First-principles data

gas-phase conversion of MoCl3I to MoCl2I2 via protonolysis by HI with release of HCl by ωB97X-D3(BJ) => Mo-Cl distance (reacting bond in the first reactant) 2.22 Å, Mo-Cl Mayer bond order (reacting bond in the first reactant) 1.12, Hirshfeld charge on the Mo in the first reactant 0.54 e, H-I distance (reacting bond in the second reactant) 1.61 Å, H-I Mayer bond order (reacting bond in the second reactant) 0.99
reactant complex of the gas-phase ligand exchange MoCp2Cl2 + Al(CH3)3 → Mo(CH3)Cp2Cl + Al(CH3)2Cl, singlet spin state by ωB97X-D3(BJ) (remark: spin-contaminated) => Mo-Cl distance (bond that the reaction breaks) 2.47 Å, Mo-Cl Mayer bond order (bond that the reaction breaks) 0.73, Al-C distance (bond that the reaction breaks) 1.99 Å, Al-C Mayer bond order (bond that the reaction breaks) 1.00, Mo-C distance (bond that the reaction forms) 4.22 Å, Mo-C Mayer bond order (bond that the reaction forms) 0.00
product-side complex in the gas-phase protolytic ligand exchange MoH(O)2Cl + H2 → MoH2(O)2 + HCl, singlet spin state by ωB97X-D3(BJ) => Mo-Cl distance (bond that the reaction breaks) 2.67 Å, Mo-Cl Mayer bond order (bond that the reaction breaks) 0.39, H-H distance (bond that the reaction breaks) 2.44 Å, H-H Mayer bond order (bond that the reaction breaks) 0.00, Mo-H distance (bond that the reaction forms) 1.71 Å, Mo-H Mayer bond order (bond that the reaction forms) 0.91